{"compound": "rhombohedral Al2NiO6Si", "space_group": "R3", "system": "(10-14) face", "method": "r2SCAN+U", "remark": "may be polar", "specific surface energy [J m⁻²]": 1.68}
{"compound": "MoAs23Te12Se24", "space_group": "P1", "method": "r2SCAN+rVV10", "heat of formation [eV/atom]": -0.10}
{"compound": "tetragonal vanadium oxide V2O5", "space_group": "P4mm", "method": "HSE", "magnetic moment per atom [μ_B/atom]": 0.00}
{"compound": "orthorhombic Ba6O18Te2Ti3", "space_group": "Imm2", "system": "(121) face", "method": "r²SCAN", "remark": "perhaps lowered by a distortion", "specific surface energy [J m⁻²]": 0.95}
{"compound": "tetragonal P2Si7Zn", "space_group": "I-4m2", "method": "r²SCAN", "average volume per atom [Å³/atom]": 19.7}
{"compound": "cubic barium aluminum oxide Ba4Al6O13", "space_group": "I-43m", "method": "GGA-PBEsol", "heat of formation [eV/atom]": -3.03}
{"compound": "orthorhombic magnesium gold hafnium oxide MgAu2HfO4", "space_group": "Pbcn", "method": "r²SCAN", "ρ_calc [g/cc]": 10.13, "formation energy ΔEcp relative to the most competing phases [meV/atom]": 64, "energy of cohesion [eV/atom]": 5.43}
{"compound": "tetragonal ordered Ba0.5Sr0.5HfPd2", "space_group": "P4/mmm", "method": "GGA-PBEsol", "magnetic moment per atom [μ_B/atom]": 0.00}
{"compound": "orthorhombic intermetallic Sc2ZrGa", "space_group": "Pnma", "method": "r²SCAN", "calculated bandgap [eV]": 0.00}
{"compound": "cubic As3Ga3Ge2", "space_group": "I213", "method": "r2SCAN+rVV10, with faces that a learned potential relaxed and DFT didn't", "nanoparticle formation energy ΔEf at a size of 5 nm, using slab models relaxed only with a machine-learned interatomic potential [eV/atom]": -0.081}
{"compound": "orthorhombic lanthanum chloride LaCl3", "space_group": "Cmcm", "method": "r2SCAN+U, at the ground state's structure", "estimated depth of the Ce³⁺ 5d level below the conduction band edge [eV]": 0.34}
{"compound": "monoclinic B4Co19Si8", "space_group": "C2", "method": "r²SCAN", "B0 [GPa]": 236}
{"compound": "AgPtO3", "space_group": "P-1", "method": "r²SCAN", "ρ_calc [g/cc]": 9.21, "energy of cohesion [eV/atom]": 3.81, "DOS at the Fermi level [per eV per atom]": 0.486}
{"compound": "RbKPdTeO5", "space_group": "Pmmn", "system": "(001) surface", "method": "DD-RSH-CAM, as a correction to r2SCAN", "DD-RSH-CAM ionization potential [eV]": 4.25, "electron affinity χ calculated with DD-RSH-CAM [eV]": -1.17}
{"compound": "tetragonal copper indium hafnium sulfide CuInHfS4", "space_group": "P4122", "system": "(110) face", "method": "r2SCAN+rVV10", "IP [eV]": 5.58}
{"compound": "Ba10Th5Ta8W2N30", "space_group": "I4/m", "method": "r²SCAN", "surface energy for the energetically favored orientation and termination [J m⁻²]": 0.42}
{"compound": "orthorhombic C5Si7", "space_group": "Pmc21", "method": "HSE", "calculated bandgap [eV]": 0.00}
{"compound": "tetragonal intermetallic NbHg2", "space_group": "I4/mmm", "method": "optB86b-vdW", "heat of formation [eV/atom]": 0.20}
{"compound": "trigonal ordered Ge0.75Si0.25", "space_group": "P3m1", "method": "the study of doping limits (r2SCAN+rVV10, against HSE06's band edges)", "p-type doping limit above the VBM [eV]": -1.68, "n-type Fermi-level pinning position below the conduction band edge [eV]": -0.57}
{"compound": "cubic CTeY3", "space_group": "Pm-3m", "method": "r2SCAN+rVV10", "heat of formation [eV/atom]": -0.68}
{"compound": "tetragonal AlCuN4Si2", "space_group": "I-4", "method": "r²SCAN", "calculated lowest direct bandgap [eV]": 3.11}
{"compound": "cubic GeN4Ti2", "space_group": "Fd-3m", "method": "r²SCAN", "B0 [GPa]": 251}
{"compound": "tetragonal cesium tantalum niobium sulfide CsTa26Nb4S4", "space_group": "P4/mmm", "method": "r²SCAN", "heat of formation [eV/atom]": -0.30}
{"compound": "orthorhombic lutetium yttrium aluminum oxide LuYAl2O6", "space_group": "Pmn21", "method": "r²SCAN", "average volume per atom [Å³/atom]": 10.1}